Simulation summary

Compound; Space group; System; Method; Remark; Result
α-Al2O3; R-3c, no. 167; Al-site Si neighboring O-site N, charge -1, spin 1/2, about C1 symmetry, nucleus: Al with 5 O at 1.87 to 2.01 Å and 1 N at 1.92 Å, 3.25 Å from the atom with the most spin; PBEsol on HSE06 geometries; this charge is never the stable one; "²⁷Al quadrupolar coupling constant -6.97 MHz; N↑ − N↓ in the atom's Voronoi cell 0.006 electrons"
Cl-terminated Si0.5Ge0.5(100)-(2×1) with one Cl per dimer atom; -; etch step Cl2(g) → Cl (held as an anion, near the surface but with no covalent bond to it) + Cl (on a further Ge and a further Si), with the surface's Ge-Si parted (the first reaction of Cl2 near the Si-Ge back bond of (*Ge)2(*GeCl)SiCl), near the site: one Ge that starts bonded to Si at 2.38, Ge at 2.44, Ge at 2.44 and Ge at 2.45 Å, 1.22 nm² cell; r²SCAN+rVV10; one random arrangement of the alloy; "ZPE correction to the activation energy from the adsorbed state 0.00 eV; vibrational zero-point correction to the saddle-point energy relative to the infinitely separated reactants 0.01 eV; zero-point contribution to the adsorption energy of the reactant 0.01 eV; ZPE(product) − ZPE(separated reactants) 0.02 eV"